DFT results

Formula; Symmetry; Case; Method; Compression modulus [GPa]; experimental value
potassium thallium sulfide KTlS; P3m1; -; DFT (PBEsol); 18; -
yttrium antimonide Y2Sb; P4/nmm; -; SevenNet-l3i5 (machine-learned potential); 66; -
CsNa2Sb; R-3m; -; PET-MAD-S 1.6 (machine-learned potential); 12; -
Sn2Si2Ge3C; Cmm2; -; PET-MAD-S 1.6 (machine-learned potential); 80; -
TlSiP; R3m; -; MACE-MPA-0 (machine-learned potential); 60; -
Sc2WMo; P4mm; -; DFT (PBEsol); 103; -
ScCuPtSn; F-43m; -; PET-MAD-S 1.6 (machine-learned potential); 116; -
intermetallic MgVRh2; P4/mmm; -; DFT (PBEsol); 155; -
calcium vanadium oxide Ca2V2O7; C2/m; -; PET-MAD-S 1.6+D3(BJ) (machine-learned potential); 78; -
In3Al2GaP5Bi; Cm; -; DFT (PBEsol); 66; -
intermetallic TiRuAl6; P4/mmm; -; PET-OMAD-S (machine-learned potential); 114; -
PdMn8; I4/mmm; -; DFT (PBEsol); 284; -
zinc-blende CuBr; -; P = 0.5 GPa; DFT (PBEsol); 57; CuBr (F-43m) at ambient pressure: bulk modulus = 38.7 GPa
intermetallic TiAuZn2; P4/mmm; -; SevenNet-0 (machine-learned potential); 133; -
Sc4In3GaO12; P-1; -; DFT (PBEsol); 165; -
silver silicide Ag3Si; Cmmm; -; DFT (PBEsol); 117; -
MgCd2SeSTe; Cm; -; vdW-DF2; 38; -
barium lanthanum telluride BaLaTe2; R-3m; -; SevenNet-0 (machine-learned potential); 37; -
SnPb5Te6; P-31m; -; PET-OMat-S (machine-learned potential); 36; -
intermetallic V2W; P-3m1; -; PET-MAD-S 1.6 (machine-learned potential); 177; -
strontium rhodium silicide SrRhSi; P4/nmm; -; PET-OMat-S (machine-learned potential); 54; -
Zn3SeTe2; P3m1; -; PET-OMat-S (machine-learned potential); 45; -
Mg4ZnS2Te3; Imm2; -; MACE-MPA-0 (machine-learned potential); 43; -
intermetallic BaMgAu2In2; P-3m1; -; PET-MAD-S 1.6 (machine-learned potential); 59; -
rubidium potassium chloride RbKCl2; Fm-3m; -; AFQMC; 24; K0.5Rb0.5Cl (alloy, rock salt, Fm-3m): bulk modulus = 16.9 GPa (300 K, adiabatic, from single-crystal constants, resonance)
Hg8S5Te3; P3m1; -; Stillinger-Weber (force field); 54; -
B2 RuAl; -; -; DFT (PBEsol); 221; bulk modulus = 208 GPa
InAsO4; Cmmm; -; DFT (PBEsol); 182; -
Ni2CuZn4; I4/mmm; -; SevenNet-l3i5 (machine-learned potential); 117; -
CuSiAsS; R3m; -; DFT (PBEsol); 87; -
Sn4Se3S5; Cm; -; rVV10; 35; -
Zn2HgSe2Te; Cm; -; DFT (LDA); 58; -